First-principles data

## tetragonal SrCaMoWO8 [I-4, tetragonal]
DFT (PBE) results
mixing enthalpy with respect to I-4 SrCaW2O8 and I-4 SrCaMo2O8: -0.386 meV atom⁻¹